Calculations on NaAuS [C2/m] with DFT-HSE06 yield a calculated minimum vertical gap between the valence and conduction bands of 2.75 eV.
Calculations on ZnIn2S4 (zinc indium sulfide) [I-4, No. 82] with DFT-HSE06 yield a calculated band gap of 2.67 eV. Experiment gives ZnIn2S4 (phase not stated) a band gap of 2.3 eV.
Calculations on Be2PoTe [I-42d, No. 122] with DFT-HSE06 yield a calculated minimum vertical gap between the valence and conduction bands of 2.36 eV, a calculated density of 6.25 g/cm^3 and a ΔE vs. competing phases of 3 meV per atom.
With r2SCAN+rVV10, we obtain for EuBe8As2P4 [Immm] (remark: the magnetic order is undecided) a magnetic moment per atom of 0.47 Bohr magnetons per atom.
Calculations on B6O18Ra7Th [R-3, No. 148] with DFT-r2SCAN yield a cell volume per atom of 16.8 Å3/atom.
With strained cells' stresses (r2SCAN), we obtain for Mg2Sb2Te5 [P-3m1, No. 164] (temperature: 900, bands: hse06, carriers: holes, doping: 19) a longitudinal modulus M passed to AMSET of 48 GPa.
With r2SCAN+rVV10, we obtain for BaCaCd2P4Sn2 [R3m, No. 160] (temperature: 300) a r2SCAN Boltzmann-transport lattice thermal conductivity κl along the best-conducting direction at 300 K of 3.23 W m⁻¹ K⁻¹, a Tr(κL)/3 of the isotopically pure material at 300 K (BTE, r2SCAN functional) of 2.79 W m⁻¹ K⁻¹, a four-phonon scattering rate of heat-carrying phonons normalized to their total rate at 300 K (Boltzmann equation, r2SCAN functional) of 10.5 %, a cutoff MFP giving half of the total lattice thermal conductivity at 300 K by the BTE with the r2SCAN meta-GGA of 21.2 nm, an aa component of the lattice thermal conductivity tensor at 300 K (BTE with r2SCAN force constants) of 3.23 W m⁻¹ K⁻¹ and a lattice thermal conductivity along the b axis at 300 K (BTE, r2SCAN) of 3.23 W m⁻¹ K⁻¹.
Calculations on GaGe3Li3Mo2Nb2Ru4 [Cm, No. 8] (temperature: 300) with Boltzmann equation in PET-MAD, on a structure that the potential relaxed and DFT didn't yield a relative coherence contribution to the lattice thermal conductivity at 300 K (BTE, machine-learned potential) of 1.79 %, a proportion of heat-carrying phonon scattering due to 4-phonon interactions at 300 K (Peierls-Boltzmann equation, machine-learning force field) of 3.9 %, a mean free path above which phonons carry half of the heat at 300 K (Boltzmann transport, machine-learned potential) of 56.0 nm, a BTE-calculated a-axis lattice thermal conductivity κL at T = 300 K using a machine learning potential (MLP) of 13.50 W m⁻¹ K⁻¹, a BTE-calculated LTC along the b axis at 300 K using a machine-learning force field (MLFF) of 13.20 W m⁻¹ K⁻¹ and a phonon thermal conductivity along the c axis at 300 K from the BTE with an ML potential of 15.50 W m⁻¹ K⁻¹.
With DFT-HSE06, we obtain for Ba2Bi2Nb2O12Ti [R-3m, No. 166] a ΔEf of -2.50 eV per atom.
Calculations on fcc Sn with r2SCAN+rVV10 yield a calculated density of 7.35 g/cm^3, an E_coh of 3.28 eV per atom and a N(EF) of 0.501 per eV per atom. In the lab, Sn (I41/amd) shows a cohesive energy of 300.7 kJ/mol, or 3.117 eV per atom (298 K, enthalpy of atomisation at 298.15 K). In the lab, Sn (β (white), I41/amd) shows a density of 7.31 g/cm³ (293 K).
Calculations on Zn5BeSe4Br4 [P-42m] with evGW0 from r2SCAN yield a minimum direct band gap (evGW0) of 4.42 eV.
With DFT-r2SCAN, we obtain for SrPt2Si (strontium platinum silicide) [R-3m, No. 166] a rigidity modulus of 29 GPa and a Young's modulus of 80 GPa.